[rev-vdW-DF2] SiO2 (amorphous, surface OH: 4.1 nm⁻²), band of the N-C stretch of CH2 bonded to C and N (mixed with the N-C stretch of CH3 bonded to N; one mode per cell) at the reacting site after the step (O)2Hf(NEtMe)2* + H2O → (O)2Hf(NEtMe)(OH)* + HNEtMe (earlier: Hf(NEtMe)4 binds at O-H and loses NEtMe as HNEtMe, then the grafted group loses NEtMe as HNEtMe to another O-H), slab model with a cell area of 1.5 nm² (remark: not checked against measurements; one small patch, and a learned potential made the glass; the product may have lower forms): infrared band strength per cell for out-of-plane polarisation = 0.7 km/mol